Calculated properties

* MgBeF4 (space group I41/a): HSE heat of formation -3.44 eV per atom
* hexagonal C2 Ta1 U1 (space group P6₃/mmc): r²SCAN shear modulus of elasticity 144 GPa, E 362 GPa
* Mo32O47 (space group C2): r2SCAN+U B_0 189 GPa
* cubic Au2 K6 O2 Pb1 (space group Fd3̄m): r2SCAN+rVV10 V/N 27.3 Å3/atom
* monoclinic N8 Si5 Sr2 (space group Cc): r2SCAN+rVV10 ρ_calc 3.82 g cm⁻³, E_compound − E_competing phases 13 meV atom⁻¹, E_coh 5.87 eV per atom
* CuZn23O24 (space group C2/m): r2SCANh (remark: the magnetic order is undecided) maximum atomic magnetic moment μ_max 0.72 Bohr magnetons, net magnetization 0.03 T
* cubic Pt1 Sb1 Sn1 (space group P2₁3): r²SCAN heat of formation -0.41 eV per atom
* rhombohedral Cu3 Ga4 Ge2 Ni8 Sn2 (space group R3̄m): r²SCAN magnetic moment per atom 0.00 Bohr magnetons per atom
* trigonal I6 Sn1 V2 (space group P3̄1m): r2SCAN+rVV10 maximum atomic magnetic moment μ_max 2.64 Bohr magnetons, net magnetization 0.00 T, energy of the lowest non-ferromagnetic order relative to the ferromagnetic state -3 meV per magnetic atom
* orthorhombic Ir4 Sb3 Sn1 (space group Pmm2): RPBE RPBE adsorption energy of H -0.57 eV, RPBE adsorption energy of S -0.59 eV, DFT-RPBE ΔΔE_ads(H − S) 0.02 eV
* Y7In3O2 (space group I4/mmm): r²SCAN B_0 74 GPa
* triclinic O28 Re1 S4 Sb5 (space group P1): r2SCAN+rVV10 magnetic moment per atom 0.00 Bohr magnetons per atom
* Be3TeSe2 (space group Cc): r2SCAN+rVV10 ρ_calc 4.61 g cm⁻³, E_compound − E_competing phases 28 meV atom⁻¹, E_coh 4.02 eV per atom
* KV4S8 (space group R3m), (10-14) surface: r²SCAN surface formation energy 0.18 J/m²
* (001) tetragonal Nb2 O7 Sr3 surface (space group I4/mmm): r2SCAN+rVV10 work function 2.12 eV
* (110) monoclinic O4 Sb1 V1 surface (space group C2/c): r2SCAN+rVV10 (remark: perhaps lowered by a distortion) surface formation energy 0.31 J/m²
* (010) orthorhombic In1 Sb1 Te1 Zn1 surface (space group Pmn2₁): r2SCAN+rVV10 surface formation energy 0.41 J/m²
* monoclinic Ga4 In2 S5 Se1 (space group Cc): r2SCAN+rVV10 magnetic moment per atom 0.00 Bohr magnetons per atom
* HfTa3N6 (space group P21/m): r²SCAN shear modulus of elasticity 150 GPa, E 386 GPa
* Zn5Ga10Se12S8 (space group I-4): r2SCAN+rVV10 shear modulus of elasticity 30 GPa, E 76 GPa
* orthorhombic In1 Rh2 Sb1 Sn2 (space group Fmm2): r²SCAN ρ_calc 9.53 g cm⁻³, E_compound − E_competing phases 98 meV atom⁻¹, E_coh 4.10 eV per atom, DOS at the Fermi level 0.38 per eV per atom
* rhombohedral Li4 Mg1 Si2 (space group R3̄m): r2SCAN+rVV10 ρ_calc 1.76 g cm⁻³, E_compound − E_competing phases 93 meV atom⁻¹, E_coh 2.74 eV per atom, DOS at the Fermi level 0.21 per eV per atom
* tetragonal S3 Sr2 Y1 (space group I4/mmm): r2SCAN+rVV10 ρ_calc 4.05 g cm⁻³, E_compound − E_competing phases 63 meV atom⁻¹, E_coh 5.28 eV per atom, DOS at the Fermi level 0.26 per eV per atom
* Pd3Al5 (space group R-3m), (10-17) surface: r²SCAN surface formation energy 1.41 J/m²